ZrTeSe4 in P2/m by r2SCAN+rVV10 -> highest phonon frequency 246 cm-1, highest longitudinal phonon frequency at gamma 246 cm-1, mean phonon frequency 130 cm-1, Debye temperature of the mean phonon frequency 249 K, widest phonon gap 0 cm-1, zero point energy 24.2 meV/atom